Simulation summary

Task: estimate the DFT (r2SCAN) result for Sr3Cu2Zn9 (Immm).
Answer: hyperbolic bandwidth 0.00 eV and average interband ε₂ between 800 and 2500 nm 30

Task: estimate the DFT (r2SCAN) result for YMg2Pt2 (I4/mmm).
Answer: hyperbolic bandwidth 0.00 eV and average interband ε₂ between 800 and 2500 nm 33